DFT results

According to HSE, Co5Te6 (cobalt telluride) (R-3, no. 148) (remark: doubtful: a missing or small moment may come from starting with too little spin, or none) has a V/N of 18.7 Å3/atom.
According to AM05, a neutral Ni interstitial in SrNiGe2 (P2/m) (32-atom cell, from the pure elements) (remark: doubtful: it includes the strain energy of another functional's geometry) has a defect formation energy of 0.93 eV.
According to HSE, substitutional antimony on the lead site (Sb_Pb) (site 3 of 5) in Pb5SnS2Te4 (Pm, no. 6) (substitution level 1/10) (remark: doubtful: it includes the strain energy of another functional's geometry) has an energy of substitution of 1.63 eV.
At the GGA-PBEsol level, substitutional copper on the zinc site (Cu_Zn) in intermetallic La2Rh3Zn (R-3m, no. 166) (substitution level 1/4) shows an energy of substitution of 0.57 eV.
According to r²SCAN, HfTi3N4 (hafnium titanium nitride) (C2/m, no. 12) has a cell length a of 10.12 Å, a unit-cell parameter b of 3.059 Å and a length of lattice vector c of 10.58 Å.
At the MS-B86bl level, substitutional zirconium on the titanium site (Zr_Ti) (8-fold site) in Ti5Si3O (P6_3/mcm, no. 193) (10% Zr substitution) shows a N(E) within ~0.4 eV of EF of 0.524 states/eV per atom.
At the r²SCAN level, intermetallic Ir2Ni5Ga(1 1 0) surface (Fmmm, no. 69) (6.3 Å thick film) (remark: doubtful) shows an E_surf of 1.84 J m⁻².
At the r²SCAN level, substitutional gold on the silver site (Au_Ag) in BaCaAg2As2 (barium calcium silver arsenide) (P-3m1, no. 164) (substitution level 1/8) shows an energy of substitution of -0.35 eV.
According to GGA-PBEsol, a neutral Ti vacancy in Ti3AuC (Pm-3m) (40-atom cell) has a N(E) within ~0.4 eV of EF of 0.762 states/eV per atom.
According to GGA-PBEsol, intermetallic Mg5Sc3 (I4/mmm, no. 139) has a V/N of 22.4 Å3/atom.
At the PET-OMat-S (machine-learned potential) level, Ti6PtGe2 (P-62m) shows a G_Hill of 54.66 GPa, a VRH-averaged elastic modulus E of 144.5 GPa, a C11 of 220.9 GPa, a C12 of 98.17 GPa, a C13 of 113.0 GPa and a C33 of 149.2 GPa.
At the PBEsol+DMFT level, substitutional niobium on the titanium site (Nb_Ti) in TiSnS2Se2 (P-3m1, no. 164) (substitution level 1/4) shows a max. long-lived d moment (PM state) of 0.273 μB and a highest instantaneous on-site magnetic moment of the d electrons of 1.643 μB.
According to optB88-vdW, a (1 0 0) slab of TiTa2Si2 (titanium tantalum silicide) (P4/mbm, no. 127) (6.6 Å thick film) (remark: doubtful: it includes the strain energy of another functional's geometry) has an E_surf of 2.91 J m⁻².
According to HSE, V6Au (R-3) has a calculated energy band gap of 0.00 eV.
At the r²SCAN level, Ta6WC7 (tantalum tungsten carbide) (C2/m, no. 12) shows a cell length a of 9.952 Å, a unit-cell parameter b of 4.441 Å, a length of lattice vector c of 7.039 Å, a volumetric mass density of 14.60 g/cc, an average nearest-neighbor distance of 2.211 Å and an angle between the a and c axes of the conventional cell of 98.12 deg.
According to r²SCAN, substitutional lithium on the indium site (Li_In) in monoclinic indium germanate (substitution level 1/6) has a total spin magnetic moment of the cell of 2 μB and a largest on-site spin moment of 0.619 μB.
At the HSE level, intermetallic PuZnGa (Imma, no. 74) shows a net spin moment of 1.84 μB per atom.
At the GGA-PBEsol level, the (101) surface of RuCuAl4 (P4/mmm) (6.7 Å film) shows an E_surf of 1.39 J m⁻².
At the r2SCAN+rVV10 level, substitutional germanium on the nitrogen site (Ge_N) in cadmium cyanamide (R-3m, no. 166) (6.25% Ge substitution) shows a total spin magnetic moment of the cell of 0.976 μB and a largest on-site spin moment of 0.085 μB.
According to MACE-MPA-0 (machine-learned potential), Mn3Fe5 (Pmm2) has a bulk modulus of 217 GPa.
According to GGA-PBEsol, Al5P3As2 (C2, no. 5) has a bulk modulus of 81 GPa.
According to PET-OMat-S (machine-learned potential), a neutral tellurium monovacancy (V_Te) (site 1 of 3) in MgSn4Te5 (magnesium tin telluride) (C2/m, no. 12) (30-atom cell, chemical potentials of the pure elements) has a defect formation energy of 1.95 eV.
At the PET-OMAD-S (machine-learned potential) level, intermetallic Ag7Cu3 (P4mm, no. 99) shows a V/N of 15.0 Å3/atom.
At the r²SCAN level, a neutral indium monovacancy (V_In) in intermetallic MgSc2Au4In (R-3m, no. 166) (32-atom simulation cell) shows a N(E) within ~0.4 eV of EF of 0.476 states/eV per atom.